Computed values

crystal; space group; case; method; result
CuGeO2; Cmc21, No. 36; -; LDA; DOS near EF (about ±0.2 eV) 0.318 states/eV per atom
K5AuCSe; R3m; -; PBE+D3(BJ); DOS near EF (about ±0.2 eV) 0.848 states/eV per atom
CoRhS2Br2; -; nanosheet, on the lattice of CoCrS2Br2; PBE; DOS near EF (about ±0.2 eV) 0.228 states/eV per atom
CoCuSi2; Pmn21, No. 31; -2.25% biaxial strain in the (100) plane; PBE; "DOS near EF (about ±0.2 eV) 0.344 states/eV per atom; strain-induced change in total energy 6.512 meV/atom"